Computed values

Compound; Case; Method; Remark; Result
CHCHCH adsorbed on Si-terminated CoSi2(111) precovered with 16.1 Si per nm²; 1.12 nm² cell; rev-vdW-DF2; this method missed its lab check on clean surfaces; "formation energy relative to CH4(g) and H2(g) 3.78 eV; change in adsorbate binding energy from the clean surface (positive = weakened, negative = strengthened) 0.57 eV"
layered h-AlN (constrained flat) doped with 4.17 cat.% Be and with O on 4.17% of the anion sites; stress-free, one quasi-random Al46Be2N46O2 cell; r2SCAN+rVV10; the same calculation in HSE06 missed its lab check; calculated electronic band gap (counting any defect levels) 4.01 eV
NbCl5/TiN(100) adsorption system with a bare substrate; coverage 0.86 per nm², intact; r2SCAN+rVV10; -; "E_def(surface) 1.17 eV; adsorbate strain energy (distortion/interaction analysis) 2.17 eV; interaction energy of the deformed adsorbate and surface -8.59 eV; Ec^nl contribution to E_ads -0.75 eV; ZPE change on adsorption 0.03 eV; ω_max of the adsorbate (harmonic) 358 cm⁻¹"
bare C54-TiSi2(001); Mg atom (bonded to 7 C, and to 2 Si and Ti of the surface) of intact adsorbed MgCp2, coverage 0.64 per nm²; PBEsol ΔSCF on r2SCAN+rVV10 geometries; "not checked against measurements; the thin slab distorts; the surface is metastable, as it has a lower form; partly dissociated, with a bond stretched by over 18%"; core-level Mg 2p3/2 binding-energy shift (relative to Mg bonded to 10 C in gaseous MgCp2, after adding the adsorbate-free surface's work function) -2.02 eV
a-Si:H with 10 at.% H (H12Si108 model); reaction Si-Si + H2 → Si-H + H-Si of one molecule with one Si-Si bond, at one 2.37 Å bond picked for a low transition state, with the attacked Si bonded to 4 Si, and the leaving Si to 4 Si at angles of 84°, 121° and 131° to the bond; transition-state theory on r2SCAN+rVV10; "not checked against measurements; a learned potential made the glass; other bonds change too; some cells of the glass have a lower form; may be several orders of magnitude too high; the highest of 2 saddles; a higher saddle may lie on the way; no tunnelling or back reaction"; log₁₀ of the pseudo-first-order rate constant per bond in s⁻¹, in equilibrium with gas at 1 bar and 25 °C -11.1
β-ZrF4(100); ligand transfer F* + CCl4 → Cl* + CFCl3, which hands Cl to a top Zr atom (originally bonded to 6 F), 1.54 nm² cell; r2SCAN+rVV10; -; length of the newly formed Cl-Zr bond in the product 2.32 Å
the gas-phase dissociative ionization e⁻ + Si(CF3)Cl → SiCl⁺ + CF3 + 2 e⁻; -; CCSD(T)//ωB97X-D3(BJ); not checked against measurements; 0 K thermochemical limit for the reaction 10.24 eV
H interstitial in amorphous In-Zn-O (In:Zn = 1:3); 153-atom sample no. 2, Fermi level at the conduction band minimum, against ½H2; HSE06; "a learned potential made the glass; the activation energy is too high, to judge by measurements"; sum of the lowest formation energy and the long-range migration barrier, charge +1 0.09 eV
Y-substituted polar orthorhombic Hf0.5Zr0.5O2 with Y on 6.25% of cation sites and 1.56% of the O sites vacant to compensate it; (111) film at +1% biaxial strain, one quasi-random Hf15Zr15Y2O63 cell, uniform polarization reversal with oxygen crossing the cation planes, through Pbcm; PBEsol; "the same calculation in r2SCAN+rVV10 missed its lab check; real films switch at far lower fields"; "intrinsic coercive field from the maximum slope of the switching path, forward 18.5 MV/cm; intrinsic coercive field from the maximum slope of the switching path, backward 17.4 MV/cm"
a single Sb adatom at a close-packed step of Mo(110); -; RPBE; -; energy at the lower step edge relative to the terrace -0.372 eV
amorphous phase of In-Ga-Zn-O with 2:1:2 cation stoichiometry; "Zn atom (neighbours O at 1.93, 1.97, 2.04 and 2.04 Å; nearest metal Zn at 2.97 Å; 3.81 Å from the defect) at an O vacancy (charge +2; the missing O was bonded to 2 Ga and 1 Zn; nearest metals Zn at 2.1 Å, Ga at 2.3 Å, Ga at 2.8 Å, Zn at 3.1 Å and In at 3.1 Å)"; r2SCAN; "not checked against measurements; a learned potential made the glass; without the cell's charged background, about 0.2 eV higher per unit of positive charge; with the core hole its sign may differ"; "Zn 1s binding energy shift in the initial-state approximation, relative to the Zn mean in the pristine film -0.15 eV; Zn 1s BE shift (initial state only, same atom, defective minus pristine) -0.25 eV"
bare MgO(100); reaction Mg* + iPrOH(g) → Mg(OiPr)* + H* (on O) at a top Mg atom (originally bonded to 5 O), 1.41 nm² cell; HSE06-D3(BJ)//r2SCAN+rVV10; "not checked against measurements; a state may be metastable"; ligand uptake energy (negative = exothermic) 0.27 eV